Simulation summary

Within r²SCAN+rVV10, TaNi6In (P63/mmc) is found to have a magnetization M of 0.00 μB/atom.
Within phonons alone in r²SCAN, at 300 K, rhombohedral Zr3O (R-3c) is found to have a 300 K mean free path of conduction electrons of 6.2 nm and a ρph(300 K) of 57.49 μΩ-cm.
Within DFT-r2SCAN, tetragonal Zn2GeS4 (I-4) is found to have a volume per atom of 20.7 Å3/atom.
Nb3AlC2 (P63/mmc) was studied in DFT-r2SCAN, where its B0 equals 213 GPa.
Within DFT-r2SCAN, ScPt2In2 (Pmmn) is found to have a r2SCAN plasma frequency of 4.96 eV, an electrical resistivity of a square nanowire 8 nm wide at 300 K (r2SCAN) of 30.3 μΩ-cm, a phonon contribution to the resistivity at 77 K (Ziman formula, r2SCAN meta-GGA) of 5.44 μΩ-cm, a Drude relaxation time at 300 K (r2SCAN) of 7.8 fs, a phonon-limited (1/ρ)(dρ/dT) at T = 300 K from r2SCAN of 0.344 % per K and a resistivity anisotropy ρ_max/ρ_min (r2SCAN) of 2.63.
monoclinic TiNa3Se3 (C2/m) was studied in r²SCAN+rVV10, where its volume per atom equals 25.3 Å3/atom.
Within DFT-r2SCAN, rhombohedral Ag3Rb3P2 (R-3m) is found to have a magnetization M of 0.00 μB/atom.
MgMn6Sn6 (P6/mmm) was studied in r²SCAN+DMFT at 600 K with a fixed double counting, where its light transmittance τv (metal film, thickness 10 nm, DMFT) equals 18 %, its calculated paramagnetic-state gap in the dynamical mean-field theory calculation of optical properties equals 0.0 eV, its ratio of DMFT to DFT optical spectral weight up to 0.5 eV equals 68 %, its DMFT absorption coefficient at 5000 nm equals 20.6 per μm, its DMFT reflectance at 5000 nm equals 78 % and its solar absorptance αs of a planar surface (DMFT) equals 41.7 %.
rhombohedral Lu2AsTe (R-3m) was studied in DFT-r2SCAN, where its magnetization M equals 0.00 μB/atom.
Within r²SCAN+rVV10, triclinic CoSbP2O8 (P-1) is found to have a ¹²¹Sb quadrupole coupling constant of 13.29 mm/s.
Within DFT-r2SCAN, KMg2FeAlSi3O12 (P1) is found to have a formation enthalpy of -2.80 eV/atom.
tetragonal BaTe2 (I4/mcm) was studied in DFT-HSE06, where its calculated Eg equals 1.12 eV.
Within r²SCAN+U, quasi-harmonic to first order, triclinic Mn3NiY4O12 (P-1) is found to have an αV/3 (300 K, r2SCAN+U) of 8.0 ppm/K, a r²SCAN+U average coefficient of linear thermal expansion between 300 and 1000 K of 9.27 ppm/K, an average Grüneisen parameter at 300 K (r2SCAN+U) of 1.47 and a r2SCAN+U thermal pressure coefficient at 300 K of 4.27 MPa/K.
Within DFT-r2SCAN, orthorhombic Nb2TiC (Cmmm) is found to have a density of 6.75 g/cc, an energy above the lowest-energy combination of other phases of 161 meV/atom, a cohesive energy of 6.65 eV/atom and a N(EF) of 0.61 per eV per atom.
Within Slack's formula on r²SCAN's elastic constants, stannite GaZn2CuSe4 (I-42m) is found to have a phonon thermal conductivity at T = 300 K (Slack model) of 3.7 W m⁻¹ K⁻¹.
Within DFT-r2SCAN, hexagonal ZnAuBa (P6_3/mmc) is found to have a root-mean-square Fermi speed ⟨v_F²⟩^(1/2) of 6.26 10⁵ m/s, a plasma frequency along the a axis of 5.14 eV, a plasma energy along the b direction of 5.14 eV and an ωp,c of 4.14 eV.